Simulation summary

| crystal | symmetry | system | functional | remark | result |
|---|---|---|---|---|---|
| Sc₆Sn₂O | Fm3̄m | (1 1 0) face, top layer 4 Sc, then Sc₂Sn₂O and, on the other side, top layer Sc₂Sn₂O, then 4 Sc | r2SCAN | - | averaged surface energy E_surf 1.27 J/m^2; directionally averaged mean tensile surface stress f 1.2 N/m |
| CdC₁₂N₂H₁₀Br₂ | P1̄ | (1 1̄ 1) face, top layer 2 H, then CdC₁₂N₂H₆Br₂ | r²SCAN+rVV10 | - | calculated electronic band gap of the surface 2.48 eV |
| 3C-silicon carbide | F4̄3m | missing carbon atom neighboring an oxygen dopant on a carbon site | HSE06 | - | ε(+4/+3) − Ev 0.31 eV; Ec − ε(+4/+3) 1.91 eV; ε(+3/+2) − Ev 0.40 eV; Ec − ε(+3/+2) 1.83 eV; ε(+2/+1) − Ev 1.39 eV; Ec − ε(+2/+1) 0.84 eV |
| SrTeO4 | Pbcn | Li on Sr's site | r²SCAN with HSE06 band edges | - | ZPL position for electron capture by a center of charge 0 2.48 eV; reorganisation energy λ for electron capture by a centre of charge 0 1.45 eV; average phonon energy for electron capture in charge state 0 55 meV; lower bound to the Huang-Rhys S factor for electron capture at a centre in charge state 0 26.1; classical electron capture barrier for charge state 0 0.19 eV; PL band maximum ħω_max for radiative capture of a CBM electron in charge state 0 1.04 eV |
| CdSiAsP | I2₁2₁2₁ | lithium dopant on a cadmium site, in the growth that favours it most | r²SCAN with HSE06 band edges | - | formation energy at the VBM for charge state +1 1.16 eV; formation energy at the VBM for charge state 0 1.03 eV; formation energy at the VBM for charge state -1 1.05 eV |
| cupric arsenate | P1̄ | paired As-on-Cu and Cu-on-As antisites, charge: 0 | r2SCAN | - | close anti-site pair energy 3.76 eV |
| HgInAsSe | R3m | missing indium atom, in the growth that favours it most | r²SCAN+rVV10 with HSE06 band edges | - | defect formation energy E^f for a mid-gap Fermi level 2.15 eV |
| hexagonal gallium(III) nitride | - | hydrogen at an interstitial site neighboring fluorine at an interstitial site | HSE06 | F_i–H_i can rearrange into a lower defect | total spin moment for q = +1 1 Bohr magnetons; total spin moment for q = 0 0 Bohr magnetons |
| La₂PtCuSn₄ | Amm2 | (1 1 3) face, top layer Cu, then Sn | r2SCAN | - | work function 3.82 eV |
| Zr₃Pd₄Bi₂Sb₂ | I4̄2m | (1 0 0) face, top layer 2 Pd, then Zr₃Bi₂Sb₂ | r2SCAN | - | occupied surface-state energy referenced to the valence band top 0.15 eV; depth of empty surface states below the conduction band minimum 0.17 eV; azimuthally averaged tensile surface stress 1.2 N/m |
| sodium hexahydroxostannate(IV) | R3̄ | (101̄1) face, top layer OH, then Na | r²SCAN+rVV10 | - | calculated electronic band gap of the surface 4.19 eV |
| Mg₃SeS₂ | Immm | nitrogen dopant on a sulfur site | r²SCAN with HSE06 band edges | further charges may be stable | number of unpaired electrons (q = 0) 1; number of unpaired electrons (q = -1) 0.00 |
| Bi₃InMo₂O₁₂ | C2/c | (1 1 0) face, top layer O, then O, Mo, half a layer of O, O, O, Bi and Bi | r2SCAN | - | outward relaxation of surface O atoms relative to the slab center -0.21 Å |
| ZrPd5 | Cmmm | (010) surface, ending in 2 Pd over ZrPd | r2SCAN | - | outward relaxation of surface Pd atoms relative to the slab center -0.04 Å |
| C18H14CuN8 | P-1 | (010) surface, ending in N over C (out of CH), N, H, H, C, C, H (out of CH), C, C, CNH, H, C and C, from the bulk band edges | r²SCAN+rVV10 | - | valence band maximum below the vacuum level 6.22 eV |
| β-silicon nitride | - | carbon dopant on a silicon site neighboring a carbon dopant on a silicon site | PBE0 | C_Si–C_Si(-4) may not be converged | complex binding energy ((C_Si–C_Si) (q = -4) from C_Si (q = -2) + C_Si (q = -2), isolated defects minus complex) 1.42 eV |
| LaNi₂Sn₂ | I4/mmm | (0 0 1) face, top layer half a layer of La, then Sn | r2SCAN | - | work function 2.70 eV |
| rutile TiO2 | P42/mnm | F on O's site next to Mg on Ti's site | HSE06 | sensitive to the host's soft mode | metastable ε(0/−1) − Ev 0.26 eV; metastable Ec − ε(0/−1) 3.12 eV |
| o-MoRuP | - | (0 0 1) face, top layer Mo, then P | r2SCAN | - | surface energy 2.54 J/m^2 |
| Pr₄NS₃Cl₃ | P6₃mc | (213̄0) face, top layer Cl (out of SCl), then SCl (out of PrNSCl), half a layer of Pr, half a layer of Pr, SCl, half a layer of Pr, PrN (out of PrNSCl), S (out of SCl) and SCl, from the bulk band edges | HSE06 | 4f levels left out | valence band maximum below the vacuum level 6.42 eV |
| LaIr₂B₂ | Fddd | (0 1 0) face, top layer B, then LaIr₂ | r2SCAN | - | work function 3.98 eV |
| LaAgAs₂ | Pbcm | (0 1 0) face, top layer half a layer of La, then La and 2 As | r2SCAN | - | work function 2.21 eV |
| Sb₄Se₃S₃ | Pmc2₁ | hydrogen at an interstitial site | HSE06 | - | ε(+1/−1) − Ev 1.18 eV; Ec − ε(+1/−1) 0.32 eV |
| nickel(II) oxalate | P2₁/c | (0 1 0) face, top layer 2 O, then C | r²SCAN+U | - | occupied surface-state energy referenced to the valence band top 0.37 eV; azimuthally averaged tensile surface stress 0.7 N/m |
| Pd₃Bi | Pmma | (0 0 1) face, top layer half a layer of Pd, then Pd₂Bi₂ and, on the other side, top layer half a layer of Pd, then PdBi | r2SCAN | - | averaged surface energy E_surf 1.02 J/m^2; directionally averaged mean tensile surface stress f 1.7 N/m |
| cubic rubidium cadmium trifluoride | Pm3̄m | (1 0 0) face, top layer RbF, then CdF₂, from the bulk band edges | r2SCAN | - | valence band maximum below the vacuum level 6.09 eV |
| Bi₄In₂S₉ | P3̄c1 | lead dopant on a bismuth site, site 4d at 1/3 2/3 0.02 | HSE06 | - | ε(0/−1) − Ev 0.00 eV; Ec − ε(0/−1) 1.26 eV |
| alpha-AlF3 | R-3c | (10-14) surface, ending in F over AlF | r2SCAN | - | outward relaxation of surface F atoms relative to the slab center 0.32 Å |
| V₂O₃(SeO₄)₂ | C2/c | oxygen self-interstitial | r²SCAN with HSE06 band edges | further charges may be stable | ε(+2/+1) − Ev 1.82 eV; Ec − ε(+2/+1) 1.92 eV; ε(+1/0) − Ev 1.86 eV; Ec − ε(+1/0) 1.87 eV |
| GaSnSe | R3̄m | - | r²SCAN+rVV10 | - | calculated monolayer band gap 0.00 eV |
| MgZnSe₂ | Pmc2₁ | (0 1 0) face, top layer ZnSe, then MgSe | r²SCAN+rVV10 | - | occupied surface-state energy referenced to the valence band top 0.13 eV; azimuthally averaged tensile surface stress 0.2 N/m |
| LaMg₂ZnP₃ | P6₃/mmc | (0001) face, top layer half a layer of ZnP, then Mg | r2SCAN | - | surface energy 1.09 J/m^2 |